rhombohedral In₃VO₆ (R3̄), start: r²SCAN+U / spin-polarised G0W0@r2SCAN+U / energy separation from the CBM up to the lowest empty d state in one-shot GW on r2SCAN+U 1.34 eV
tetragonal CsNbN₂ (I4̄2d) / r2SCAN+rVV10 / ΔE_f -1.1 eV per atom
trigonal HgCd₂Te₃ (P3m1) / DFT (r2SCAN) / density 6.33 g/cm^3 / decomposition energy (negative if stable) 2 meV/atom / cohesion energy 2.01 eV per atom
monoclinic Ca₂Si₅N₈ (Cc) / DFT (r2SCAN) / density 3.07 g/cm^3 / decomposition energy (negative if stable) -38 meV/atom / cohesion energy 5.80 eV per atom
cubic FeCo₃ (Pm3̄m) / DFT (r2SCAN) / ΔE_f 0.0 eV per atom
tetragonal Ba₃SrZr₄O₁₂ (I4/mmm) / r2SCAN+rVV10 / density 6.03 g/cm^3 / decomposition energy (negative if stable) 12 meV/atom / cohesion energy 6.99 eV per atom
monoclinic Cu2GeS3 (Cc), (010) surface / DFT (r2SCAN) (remark: on (010), C next to Ge, H to S) / r2SCAN activation energy for dissociation of adsorbed CH₄ 1.75 eV / dissociative adsorption barrier of gas-phase CH₄ (r2SCAN) 1.671 eV / energy of the CH₄ dissociation transition state with the r2SCAN functional 1.67 eV
monoclinic Sc₅Ge₂ (110) (C2/c) / DFT (r2SCAN) / vacuum work function 3.0 eV
fluorite-type PtGa₂ (110) / RPBE / RPBE E_ad(CO) -0.67 eV
tetragonal LaRhIn₅ (P4/mmm) / DFT (r2SCAN) / shear modulus of elasticity 42 GPa / elastic modulus 105 GPa
AlB2-type zirconium boride, Niᵢ / DFT (r2SCAN) / relaxation volume of one Ni interstitial 19.0 Å3 / difference in total cell magnetic moment (with minus without one interstitial Ni atom) 0.00 μB
orthorhombic CaO₃ (Aea2) / DFT (r2SCAN) / average volume per atom 12 Å³/atom